{"compound": "antifluorite Rb2Se", "system": "+1.5% biaxial strain in the (001) plane", "method": "DFT (PBEsol)", "shear modulus (Hill average) [GPa]": 6.99, "Young's modulus (Hill average) [GPa]": 18.02, "energy relative to the unstrained cell [meV/atom]": 1.505, "mean in-plane stress, positive in tension [GPa]": 0.439, "Poisson's ratio (Hill average)": 0.289}